First-principles data

FePS (P21/c), at 300 K; r2SCAN meta-GGA; ω at 50% κph accumulation (100 nm grains): 201 cm⁻¹; ω at 90% κph accumulation (100 nm grains): 313 cm⁻¹
raspite (lead tungstate), 600 K; r2SCAN meta-GGA; ω at 50% κph accumulation (100 nm grains): 42 cm⁻¹; ω at 90% κph accumulation (100 nm grains): 596 cm⁻¹
Zn2Sc2O5 (R3m), at 300 K; r2SCAN meta-GGA; ω at 50% κph accumulation (100 nm grains): 110 cm⁻¹; ω at 90% κph accumulation (100 nm grains): 255 cm⁻¹
Nd2HfS5 (Pnma), at 300 K; r2SCAN meta-GGA; ω at 50% κph accumulation (100 nm grains): 54 cm⁻¹; ω at 90% κph accumulation (100 nm grains): 133 cm⁻¹
monoclinic Sr2VN3 (C2/c), 600 K; r2SCAN meta-GGA; ω at 50% κph accumulation (100 nm grains): 106 cm⁻¹; ω at 90% κph accumulation (100 nm grains): 454 cm⁻¹
orthoferrite TbFeO3, 600 K; r2SCAN+U; ω at 50% κph accumulation (100 nm grains): 68 cm⁻¹; ω at 90% κph accumulation (100 nm grains): 325 cm⁻¹
tetragonal YIn(PO4)2 (I-4m2), 600 K; r2SCAN meta-GGA; ω at 50% κph accumulation (100 nm grains): 92 cm⁻¹; ω at 90% κph accumulation (100 nm grains): 347 cm⁻¹
monoclinic CaNi3(P2O7)2 (P21/c), 600 K; r2SCAN+U; ω at 50% κph accumulation (100 nm grains): 74 cm⁻¹; ω at 90% κph accumulation (100 nm grains): 222 cm⁻¹